Computed values

hybrid DFT (HSE06) predicts that a La–vacancy defect pair (La(Zr)–V(O)) in monoclinic zirconium(IV) oxide (space group P2₁/c) (most stable geometry for each charge state) (remark: not checked against measurements) has a trace of the relaxation volume tensor for q = +1, E_F at the VBM of 8.4 Å^3, a V_rel (q = +1, E_F = CBM) of 7.8 Å^3, a biaxial strain coefficient of the formation energy ((001) plane, tensile strain positive) in charge state +1, Fermi energy at the valence-band maximum of -101 meV/% and a strain sensitivity of the charged-state formation energy at the VBM, q = +1, uniaxial tensile stress along [100], signed per unit tensile strain of -6 meV/%.
LAK on r²SCAN geometries predicts that a Ga atom (bonded to 4 O; 3.93 Å from the defect) at an O vacancy (charge +2; the missing O was bonded to 1 Ga and 2 Zn; nearest metals Zn at 1.8 Å, Ga at 1.9 Å, Zn at 2.2 Å, Ga at 3.1 Å and Zn at 3.4 Å) in amorphous Ga-Zn-O with Ga:Zn = 1:2 (remark: such values missed their lab check; a learned potential made the glass; includes a lasting rearrangement of the glass) has a quadrupole interaction constant C_Q of the ⁷¹Ga nucleus of 12.8 MHz.
r²SCAN+rVV10 predicts that the etch step PF3(g) → F (on 2 Ga) + PF2 (on 1 Ga and 1 O), with the surface's Ga-O parted (PF3 breaking its P-F bond) on clean β-Ga₂O₃(010) surface (1.37 nm² supercell) (remark: the saddle covers only a later part of the step; the surface is metastable, as it has a lower form) has a change in the slab's outward dipole per simulation cell on going from the unreacted surface to the saddle point of -0.10 e Å.
DFT (r2SCAN) gives a free-standing 0.83 nm thick (101) film of Al3Zr (space group I4/mmm) (D023 structure, 17 atomic layers, both faces Al-terminated and cut 0.49 Å above the next Al layer, 300 K, current along [1-1-1]) (remark: not checked against measurements) a ballistic electrical conductance per unit transverse length of 3.50 G₀/nm, a specific ballistic conductance G_b/A of 0.327 ×10¹⁵ S/m², a ballistic conductance per unit area normalised by its bulk value of 1.05 and a ratio of electrical conductivity to that of the bulk for a common constant relaxation time of 0.461.
optB88-vdW//rev-vdW-DF2 gives the reaction Ni(CH2CHCH2)(Cp)* → Ni(cyclo[CCHCHCHCH])(CH2CHCH2)* + H* on Ni-terminated δ-Ni2Si(100) (axes b < a < c) precovered with 5.7 CH3 per nm² (1.05 nm² cell) (remark: the same calculation in rev-vdW-DF2 missed its lab check on clean surfaces' barriers; the layer rearranges into a higher form than its reference, and a lower one may exist; the barrier may be too low, as DFT didn't follow the whole path; any barrier to entering the layer is left out) a transition-state energy referenced to the vapor-phase reactant of -0.31 eV.
HSE06 ΔSCF on r²SCAN geometries gives an O atom (of a hydroxyl; neighbours In at 2.17 Å (which has 5 O), Zn at 2.25 Å (5 O), In at 2.37 Å (5 O); H at 0.973 Å; 0.97 Å from the defect) at an O vacancy holding two H (charge +2; as one H on metal and a hydroxyl; the missing O was bonded to 1 In and 2 Zn; nearest metals Zn at 1.9 Å, Zn at 2.0 Å, In at 2.2 Å, Zn at 2.7 Å and Zn at 3.1 Å) in In-Ga-Zn oxide (amorphous, 5:1:6 metal atomic ratio) (remark: a learned potential made the glass; without the cell's charged background, about 0.2 eV higher per unit of positive charge) an O 1s XPS binding energy shift vs. the mean over O atoms in the defect-free film of 1.34 eV.
G0W0@ωB97X-D3(BJ)//ωB97X-D3(BJ) gives gaseous Ge(OMe)2 (name: dimethoxogermanium) a binding energy of occupied level 1 counted down from the HOMO, degenerate levels counted once of 9.9 eV, a binding energy of occupied level 2 counted down from the HOMO, degenerate levels counted once of 10.4 eV, a binding energy of occupied level 3 counted down from the HOMO, degenerate levels counted once of 11.0 eV, a binding energy of occupied level 4 counted down from the HOMO, degenerate levels counted once of 11.3 eV, a binding energy of occupied level 5 counted down from the HOMO, degenerate levels counted once of 12.6 eV and a binding energy of occupied level 6 counted down from the HOMO, degenerate levels counted once of 14.6 eV.
LAK on r²SCAN geometries gives heavily carbon-doped BAs (F-43m, 2.3×10²¹ dopant atoms/cm³ on 6.25% of the boron sites) (periodically repeated neutral dopants, lattice constants fixed at the undoped r2SCAN values, no SOC) (remark: the same calculation in HSE06 missed its lab check; the band is ill-defined at some k-points; the mass is rough, as the band is strongly mixed) an electron optical effective mass of 0.469 m₀ and a Drude plasma frequency of 2.59 eV.